Ni<sub>3</sub>CuZn<sub>2</sub> (P4/mmm, #123)
functional: DFT (r2SCAN)
absorption of a small sphere in water (400 to 700 nm): 25 μm²/μm³
absorption of a small sphere in water (700 to 1350 nm): 4.4 μm²/μm³

Ca<sub>4</sub>ScHf<sub>3</sub>As<sub>8</sub> (R-3m, #166)
functional: DFT (r2SCAN)
absorption of a small sphere in water (400 to 700 nm): 18 μm²/μm³
absorption of a small sphere in water (700 to 1350 nm): 4.9 μm²/μm³

Ba<sub>2</sub>Pt (R-3m, #166)
functional: r2SCAN+rVV10
absorption of a small sphere in water (400 to 700 nm): 30 μm²/μm³
absorption of a small sphere in water (700 to 1350 nm): 12 μm²/μm³

Pd<sub>3</sub>PtGe<sub>2</sub> (Ibam, #72)
functional: DFT (r2SCAN)
absorption of a small sphere in water (400 to 700 nm): 15 μm²/μm³
absorption of a small sphere in water (700 to 1350 nm): 3.8 μm²/μm³

Mg5NiAg4 (P4/mmm)
functional: DFT (r2SCAN)
absorption of a small sphere in water (400 to 700 nm): 14 μm²/μm³
absorption of a small sphere in water (700 to 1350 nm): 3.4 μm²/μm³

Y3Cu4Ge4 (Immm)
functional: DFT (r2SCAN)
absorption of a small sphere in water (400 to 700 nm): 11 μm²/μm³
absorption of a small sphere in water (700 to 1350 nm): 5.1 μm²/μm³

LiSmSn<sub>2</sub> (Cmcm, #63)
functional: DFT (r2SCAN)
absorption of a small sphere in water (400 to 700 nm): 14 μm²/μm³
absorption of a small sphere in water (700 to 1350 nm): 4.8 μm²/μm³

B20 MnSi
functional: DFT (r2SCAN)
absorption of a small sphere in water (400 to 700 nm): 13 μm²/μm³
absorption of a small sphere in water (700 to 1350 nm): 5.5 μm²/μm³

VNi<sub>2</sub>Ru (I-4m2, #119)
functional: DFT (r2SCAN)
absorption of a small sphere in water (400 to 700 nm): 6.8 μm²/μm³
absorption of a small sphere in water (700 to 1350 nm): 3.0 μm²/μm³

MnAuSb (F-43m)
functional: DFT (r2SCAN)
absorption of a small sphere in water (400 to 700 nm): 20 μm²/μm³
absorption of a small sphere in water (700 to 1350 nm): 5.9 μm²/μm³

TaSn<sub>2</sub> (I4/mcm, #140)
functional: DFT (r2SCAN)
absorption of a small sphere in water (400 to 700 nm): 12 μm²/μm³
absorption of a small sphere in water (700 to 1350 nm): 6.1 μm²/μm³

La4PtAl12 (Im-3m)
functional: DFT (r2SCAN)
absorption of a small sphere in water (400 to 700 nm): 12 μm²/μm³
absorption of a small sphere in water (700 to 1350 nm): 4.3 μm²/μm³

MgIr<sub>3</sub> (Cmmm, #65)
functional: DFT (r2SCAN)
absorption of a small sphere in water (400 to 700 nm): 12 μm²/μm³
absorption of a small sphere in water (700 to 1350 nm): 2.5 μm²/μm³

Ga2Al2Sn (P4/mbm)
functional: DFT (r2SCAN)
absorption of a small sphere in water (400 to 700 nm): 2.3 μm²/μm³
absorption of a small sphere in water (700 to 1350 nm): 0.57 μm²/μm³

Ac4SiS3 (I4/mmm)
functional: r2SCAN+rVV10
absorption of a small sphere in water (400 to 700 nm): 22 μm²/μm³
absorption of a small sphere in water (700 to 1350 nm): 18 μm²/μm³

Ti<sub>4</sub>CrGa<sub>3</sub> (I4/mmm, #139)
functional: DFT (r2SCAN)
absorption of a small sphere in water (400 to 700 nm): 11 μm²/μm³
absorption of a small sphere in water (700 to 1350 nm): 3.1 μm²/μm³

Y<sub>2</sub>AuIn (Fm-3m, #225)
functional: DFT (r2SCAN)
absorption of a small sphere in water (400 to 700 nm): 17 μm²/μm³
absorption of a small sphere in water (700 to 1350 nm): 8.0 μm²/μm³

CeNi<sub>2</sub>Al<sub>3</sub> (P6/mmm, #191)
functional: DFT (r2SCAN)
absorption of a small sphere in water (400 to 700 nm): 15 μm²/μm³
absorption of a small sphere in water (700 to 1350 nm): 6.7 μm²/μm³

TaNi<sub>2</sub>Te<sub>2</sub> (Pnma, #62)
functional: r2SCAN+rVV10
absorption of a small sphere in water (400 to 700 nm): 11 μm²/μm³
absorption of a small sphere in water (700 to 1350 nm): 3.4 μm²/μm³

Ti5Re4Rh (P4/mmm)
functional: DFT (r2SCAN)
absorption of a small sphere in water (400 to 700 nm): 11 μm²/μm³
absorption of a small sphere in water (700 to 1350 nm): 5.1 μm²/μm³

Hf<sub>2</sub>ZrIr<sub>2</sub>In<sub>3</sub> (Amm2, #38)
functional: DFT (r2SCAN)
absorption of a small sphere in water (400 to 700 nm): 13 μm²/μm³
absorption of a small sphere in water (700 to 1350 nm): 4.1 μm²/μm³

La<sub>3</sub>Pt<sub>2</sub>Al<sub>9</sub> (Immm, #71)
functional: DFT (r2SCAN)
absorption of a small sphere in water (400 to 700 nm): 14 μm²/μm³
absorption of a small sphere in water (700 to 1350 nm): 4.3 μm²/μm³

LaMg<sub>4</sub>Pd<sub>2</sub> (P4<sub>2</sub>/mnm, #136)
functional: DFT (r2SCAN)
absorption of a small sphere in water (400 to 700 nm): 24 μm²/μm³
absorption of a small sphere in water (700 to 1350 nm): 4.4 μm²/μm³

Mg<sub>4</sub>Pd<sub>3</sub>Pt (R-3m, #166)
functional: DFT (r2SCAN)
absorption of a small sphere in water (400 to 700 nm): 28 μm²/μm³
absorption of a small sphere in water (700 to 1350 nm): 3.5 μm²/μm³